Simulation summary

## gas-phase dissociative electron attachment e⁻ + ZrCl3(OtBu) → ZrCl3⁻ + OtBu
B2GP-PLYP-D3(BJ)//ωB97X-D3(BJ) results
remark: not checked against measurements; a ground state's spin is unsure; spin-contaminated
thermochemical onset at 0 K: 4.04 eV

## gaseous TeH(vinyl)
PBE0-D3(BJ) results
dipole moment μ: 0.71 D
highest occupied molecular orbital (HOMO) energy: -6.15 eV
calculated HOMO/LUMO gap, ΔE_H-L: 5.30 eV
zero-point vibrational energy (ZPVE): 126.5 kJ mol⁻¹
molar entropy under standard conditions of pressure, 298 K: 306 J/(mol K)
ω of the strongest IR band (harmonic): 2152 cm^-1

## electron attachment to an isolated Co(PF3)3 molecule with dissociation into neutral Co(PF3)2 and the PF3⁻ anion
B2GP-PLYP-D3(BJ)//ωB97X-D3(BJ) results
remark: not checked against measurements; the double hybrid and the other functionals disagree; spin-contaminated; an electronic state is unsure
thermochemical onset at 0 K: 3.17 eV

## w-AlN:Dy with Dy at 4.17% of cation sites, cell and ions relaxed to zero stress, single Al46Dy2N48 SQS cell
HSE06 on r²SCAN+rVV10 geometries results
remark: this method missed its lab check; 4f levels left out
calculated band gap (counting any defect levels): 5.37 eV

## gas-phase Ru(CO)4(N2) fragmentation yielding Ru(CO)3(N2) and CO
B2GP-PLYP-D3(BJ)//ωB97X-D3(BJ) results
remark: not checked against measurements
bond dissociation energy (BDE) at 0 K: 1.21 eV

## Mo(110) (clean surface), ordered monolayer of the phosphonic acid C18H39O3P (R-PO(OH)2 → RPO3* + H2, R = octadecyl), molecules packed at 3.58 per nm², 1 to a cell
r²SCAN+rVV10 on rev-vdW-DF2 geometries results
remark: this kind of calculation missed its lab check; such changes were mostly too negative
work function difference (coated minus uncoated): -1.91 eV

## α-cristobalite SiO2(101) with 4.9 single silanols per nm², band of the skeletal bend at CH bonded to two C and Hf (mixed with the bend of CH bonded to two C and Hf; skeletal bend at HfH bonded to five C, N and O; the higher in wavenumber of 2 such; 2 modes per cell) at the reacting site after the step O-Hf(C5H5)(NMe2)2* → O-HfH(C5H5)(NMe2)* + MeN=CH2 (earlier: HfCp(NMe2)3 binds at O-H and loses NMe2 as HNMe2), 1.6 nm² cell
r²SCAN+rVV10 results
remark: not checked against measurements; the product may have lower forms
out-of-plane IR intensity per cell: 3.3 km/mol

## alpha-Al2O3 in R-3c, C on Al's site next to a vacancy of Al, charge +1, spin 3/2, about C1 symmetry, nucleus: O with 4 Al at 1.85 to 2.07 Å, 2.44 Å from the atom with the most spin
hybrid DFT (HSE06) results
remark: a state with opposed spins is lower; the ground state is unsure
¹⁷O A_iso: -7.28 MHz
anisotropic part b of the ¹⁷O hyperfine interaction (A∥ = a_iso + 2b): -7.99 MHz
net spin within the atom's Voronoi cell: 0.138 electrons
net s-electron spin within the atom's projector augmented-wave sphere: 0.004 electrons
p-orbital spin population in the atom's PAW sphere: 0.123 electrons

## chlorine substituting for oxygen in amorphous InGaZnO4 with a low density of 4.75 g/cm³, charge +1, as a chloride ion, with Cl bonded to Ga at 2.40 Å, In at 2.49 Å, In at 2.77 Å
DFT (r2SCAN) results
remark: a learned potential made the glass
highest harmonic wavenumber of the defect with the host atoms frozen: 290 cm^-1
net charge on that Cl (Bader partitioning): -0.64 e

## gaseous Ru(CO)3(NCMe)⁺, doublet, cation of: (acetonitrile)tricarbonylruthenium
ωB97X-D3(BJ) results
largest ∠C–Ru–N: 180 degrees

## thermal ALD of Ru on Ru(0001) from Ru(Me-amd)2(CO)2, then CH3CH2I, then H2, doses: 10 Pa for 2 s then 100 Pa for 10 s then 100 Pa for 10 s, with 5 s purges, Me-amd: N,N'-dimethylacetamidinate
a mean-field microkinetic model on optB88-vdW//rev-vdW-DF2 (worse than guessing on published processes) results
remark: this model missed its lab check; the model has no sink for the precursor's carbon, so any that stays limits growth; self-limited growth, with solid C favoured
net GPC (Ru, 200 °C): 0.46 atoms/nm²
net GPC (Ru, 300 °C): 1.6 atoms/nm²
net GPC (Ru, 400 °C): 2.1 atoms/nm²

## the gas-phase dissociative electron attachment e⁻ + AlCl(OSiH3) → Al(OSiH3) + Cl⁻
ωB97M-V//ωB97X-D3(BJ) results
remark: not checked against measurements
thermochemical onset at 0 K: -0.78 eV

## HO2⁻-mediated Ge–Ge bond oxidation of the Ge model cluster Ge(GeH3)F2–GeH3 in water, 1 M etchant, +3 explicit H2O, multi-step oxidation
ωB97M-V/C-PCM//B3LYP-D4 results
remark: this method missed its lab check
free energy of the pre-reaction complex with respect to the isolated reactants at 25 °C: 7.1 kJ mol⁻¹
ΔG(INT) vs. separated reactants (adduct, 25 °C): -40.5 kJ mol⁻¹
ΔG(separated reactants → product complex) at 25 °C: -431.2 kJ mol⁻¹

## intergranular diffusion of Cr along the Σ5 (310)[001] symmetrical tilt boundary in fcc Au
DFT (r2SCAN) results
remark: this method missed its lab check
energy of Cr in the substitutional position above its ground-state configuration there: 0.00 eV
relative energy of the substitutional Cr–vacancy pair on Au sites, referenced to the most stable Cr state there: 0.21 eV

## pair of neutral Te and Re atoms in vacuum, lowest state found, referenced to the free atoms
scalar-relativistic LDA results
remark: not checked against measurements
interaction energy at a separation of 0.4 Å: 8414.8 eV
interaction energy at a separation of 0.45 Å: 5825.5 eV
interaction energy at a separation of 0.5 Å: 4167.9 eV
interaction energy at a separation of 0.6 Å: 2288.8 eV
interaction energy at a separation of 0.7 Å: 1310.3 eV
interaction energy at a separation of 0.8 Å: 773.3 eV

## gas-phase reaction HfCpCl3 + Si(NH2)4 → Hf(NHSi(NH2)3)Cl3 + CpH, second reactant: a molecular model of an amino group; surface modeled: silicon nitride
transition-state theory with Eckart tunneling on PW6B95-D3(BJ)//ωB97X-D3(BJ) results
remark: not checked against measurements; the pair has a much lower bound form, so the molecule may stay on the site instead; another of the model's groups binds in the highest saddle, which may lie too low
log₁₀ of the rate coefficient in cm³ molecule⁻¹ s⁻¹ at 100 °C in the high-pressure limit: -23.7
log₁₀ of the rate coefficient in cm³ molecule⁻¹ s⁻¹ at 200 °C in the high-pressure limit: -22.2
log₁₀ of the rate coefficient in cm³ molecule⁻¹ s⁻¹ at 300 °C in the high-pressure limit: -21.2
log₁₀ of the rate coefficient in cm³ molecule⁻¹ s⁻¹ at 400 °C in the high-pressure limit: -20.4

## pair of neutral Cd and Cs atoms in vacuum, lowest state found, referenced to the free atoms
scalar-relativistic r²SCAN results
remark: not checked against measurements
interaction energy at a separation of 0.35 Å: 9552.0 eV
interaction energy at a separation of 0.4 Å: 6671.8 eV
interaction energy at a separation of 0.45 Å: 4828.0 eV
interaction energy at a separation of 0.5 Å: 3570.6 eV
interaction energy at a separation of 0.6 Å: 2010.5 eV
interaction energy at a separation of 0.7 Å: 1180.1 eV

## wurtzite ZnO(0001) with a bridging hydroxyl coverage of 5.6 OH/nm², reaction O-ZnEt* + H2O → O-Zn(OH)* + C2H6 (co-reactant's ligand exchange; following O-H* + ZnEt2 → O-ZnEt* + C2H6; the grafted Zn is bonded to one O and one OH of the surface), 1.08 nm² simulation cell
transition-state theory on r²SCAN+rVV10 results
remark: this method missed its lab check on barriers; the barrier may be largely the molecule's release from another site; the polar slab has an unscreened field
log rate (base 10, s⁻¹ per free site) with the gas at 1 Torr as the initial state, at 300 °C: 2.2
log rate (base 10, s⁻¹ per free site) with the gas at 1 Torr as the initial state, at 400 °C: 1.9
log10(k/s⁻¹) from the adsorbed state at 100 °C: -0.5
log10(k/s⁻¹) from the adsorbed state at 200 °C: 2.2
log10(k/s⁻¹) from the adsorbed state at 300 °C: 4.0
log10(k/s⁻¹) from the adsorbed state at 400 °C: 5.3

## an adlayer of NH on Si/Ti-terminated C54-TiSi2(131) (axes a < b < c), 1.11 nm² cell
RPBE//rev-vdW-DF2 results
remark: not checked against measurements
E_f per adsorbate at 0.9 nm⁻² (average, referenced to NH3(g) and H2(g)): -0.79 eV
E_f per adsorbate at 3.6 nm⁻² (average, referenced to NH3(g) and H2(g)): -0.68 eV
E_f per adsorbate at 5.4 nm⁻² (average, referenced to NH3(g) and H2(g)): -0.59 eV
E_f per adsorbate at 7.2 nm⁻² (average, referenced to NH3(g) and H2(g)): -0.44 eV
E_f per adsorbate at 9.0 nm⁻² (average, referenced to NH3(g) and H2(g)): -0.26 eV

## the reaction Ni(Me-amd)2(g) → Ni(s) + HMe-amd(g) + CH3NC(CH3)NCH2(g), HMe-amd: N,N'-dimethylacetamidine, Me-amd: N,N'-dimethylacetamidinate
CCSD(T) with measured sublimation enthalpies results
298 K reaction enthalpy: 0.50 eV

## silicon carbide in P63mc, No. 186, Si vacancy at the Si core of the basal 90° Shockley partial, 4H polytype, Burgers vector 1/3⟨1-100⟩, line along ⟨11-20⟩, glide plane (0001), core structure: glide set, with the double-period reconstruction, one defect per 12.3 Å of line
DFT (r2SCAN) results
remark: not checked against measurements; a neighbour fills the vacancy at the core or in the bulk
Fermi level above the bulk VBM at which the defect in the bulk changes between charge states -1 and -2: 2.01 eV
Fermi level above the bulk VBM at which the defect in the bulk changes between charge states -2 and -3: 2.33 eV

## Mo adatom on free-standing monolayer 2H-MoTe2
rev-vdW-DF2 results
remark: the same atoms are lower as another defect; such values missed their lab check
(+/0) thermodynamic transition level above the valence band edge: 0.61 eV
(+/0) thermodynamic transition level below the conduction band edge: 0.50 eV
ε(+1/0) vs. vacuum: -4.47 eV

## gas-phase formation of ZnHCl and SiH3SiH2Cl from ZnCl2 and Si2H6 via ligand exchange
ωB97X-D3(BJ) results
newly formed Zn–H bond distance in product 1: 1.52 Å
Zn–H Mayer bond order in the first product (new bond): 0.96
Hirshfeld atomic charge of zinc in product 1: 0.45 e
r(Si–Cl) for the bond formed in the second product: 2.06 Å
Mayer bond order between the newly bonded Si and Cl atoms in the second product: 1.11
Hirshfeld partial charge on Si at the reaction center of the second product: 0.25 e

## TiN(111)/o-Hf0.5Zr0.5O2/TiN(111) capacitor with 5.6 excess O atoms/nm², Ti atom (bonded to 3 N at 2.06 to 2.13 Å, 1 C at 2.08 Å and 2 O at 2.14 to 2.23 Å; bonded to the added C; in the electrode's outer plane that the polarization points towards) at C on O's site (1.4 Å outside the electrode's outer plane that the polarization points towards) in a stack
PBEsol ΔSCF on r²SCAN geometries results
remark: atoms' shifts narrowly missed their lab check; one small model of the interface; the oxide has a head-to-head domain wall
Fermi-level-referenced Ti 2p3/2 binding energy (calibrated with one measured line): 455.25 eV
Ti 2p CLS vs. the average BE in the defect-free electrode interior: -0.35 eV
initial-state contribution to the Ti 2p core-level shift relative to the mean line position inside the electrode without the defect: -0.32 eV
total minus initial-state Ti 2p core-level shift, both measured from the mean line inside the electrode in the defect-free model: -0.03 eV